Calculated properties

We ran r²SCAN+rVV10 on the etch step (*Si)2SiF2 + Br(g) → (*Si)SiBrF2 + *Si• (Br• breaking the Si-Si back bond; once the site has reacted with 1 F2) on Si(111) capped by a monolayer of F, one on each topmost Si (1.15 nm² slab cell) (remark: an adsorbed atom starts beneath the surface; the path was followed in a higher electronic state) and found that its product-state length of the new Si-Br bond is 2.18 angstrom.